| compound | space group | system | theory | remark | result |
|---|---|---|---|---|---|
| Hg$_{2}$Mo$_{3}$Br$_{8}$ | P-1 | - | DFT-HSE06 | - | computed bandgap energy 2.78 eV |
| Li$_{16}$Ni$_{4}$SiO$_{4}$(PO$_{4}$)$_{7}$ | P1 | - | r2SCAN+U | the magnetic order is undecided | magnetic moment 0.15 μB per atom |
| Ba$_{8}$Hf$_{3}$Ta$_{4}$O$_{24}$ | P-3m1 | - | DFT-r2SCAN | - | atomic volume 14.4 A^3/atom |
| La$_{3}$BC$_{2}$O | Cmcm | (201) face | DFT-r2SCAN | - | γ$_{surf}$ 0.95 J/m² |
| GeAs$_{2}$Te$_{4}$ | R-3m | - | the study of doping limits (r2SCAN+rVV10, against HSE06's band edges) | - | n-type doping limit below the CBM 0.50 eV; E$_{pin}$(p-type) − E$_{VBM}$ -0.12 eV |
| pyrochlore Tl$_{2}$Pt$_{2}$O$_{7}$ | - | - | DFT-r2SCAN | - | formation energy per atom -0.85 eV atom⁻¹ |
| Gd$_{15}$TiO$_{24}$ | R-3 | - | DFT-r2SCAN | the magnetic order is undecided | max. atomic moment 6.85 μ_B; volume magnetization μ$_{0M}$ 0.38 T; E(lowest non-FM order) − E(FM) -6 meV per magnetic atom |
| manganese(II) orthogermanate | Pbam | - | r2SCAN+U | - | max. atomic moment 4.19 μ_B; volume magnetization μ$_{0M}$ 0.00 T; E(lowest non-FM order) − E(FM) -75 meV per magnetic atom |
| Mn$_{2}$Al$_{3}$ | P4$_{1}$32 | - | DFT-r2SCAN | - | max. atomic moment 2.67 μ_B; volume magnetization μ$_{0M}$ 0.00 T; magnitude of the spin polarisation P at the Fermi energy 0.00 %; E(lowest non-FM order) − E(FM) -131 meV per magnetic atom |
| La7Al4B36 | I4/mmm | - | DFT-r2SCAN | - | formation energy per atom -0.58 eV atom⁻¹ |
| ThHfN$_{2}$ | R-3m | - | DFT-r2SCAN | - | atomic volume 14.1 A^3/atom |
| disodium metasilicate | Cmc2$_{1}$ | - | DFT-HSE06 | - | computed E$_{g}$^dir 6.06 eV |